Calculated properties

formula & space group & case & functional & result & observed \\
\hline
Pt$_4$VMnHf$_2$ & Cmmm, no. 65 & - & HSE06 & E$_f$ -1.01 eV atom⁻¹ & - \\
TiAg3S4 & P-43m & on the lattice of TiAg3Se4 & r2SCAN & average DOS within approximately ±0.2 eV of the Fermi level 0.609 states/eV per atom & - \\
Mg2CoAg & P4/mmm & - & PBEsol & elastic constant C$_{13}$ 78.29 GPa; elastic constant C$_{33}$ 88.77 GPa; elastic constant C$_{44}$ 66.46 GPa; polycrystalline Poisson's ratio ν (Hill average) 0.311; aggregate compressional wave velocity V$_P$ 4.832 km s⁻¹; speed of sound (shear waves, polycrystal) 2.532 km s⁻¹ & - \\
rubidium tetrachloromanganate(II) (Rb$_2$MnCl$_4$) & I4/mmm, no. 139 & - & LDA & largest single-site spin moment (m$_{max}$) 4.212 Bohr magnetons & ordered moment = 4.4 μB (tetragonal, for Mn, 4.2 K) \\
Zr$_3$S$_2$Se$_4$ & P$\bar{3}$m1, no. 164 & - & r²SCAN+rVV10 & a 3.752 Å; unit-cell parameter c 18.23 Å; ρ$_{calc}$ 4.884 g/cm³; nearest-neighbor distance averaged over all atoms 2.650 Å & - \\
Au$_5$Sc & F$\bar{4}$3m, no. 216 & fixed YAu$_5$ cell & r2SCAN & lowest ω$_{opt}$(Γ) (< 0 if imaginary) -37.21 1/cm & - \\
SnZnSe & P3m1, no. 156 & - & r2SCAN & ρ$_{calc}$ 6.480 g/cm³; nearest-neighbor distance averaged over all atoms 2.698 Å; a 3.854 Å; unit-cell parameter c 5.240 Å; average nearest-neighbor distance at the 6-coordinate Zn site 2.747 Å & - \\
AgPt$_2$Pd$_2$Ca & Imm2, no. 44 & - & PBEsol+DMFT & theoretical band-gap energy 0.00 eV & - \\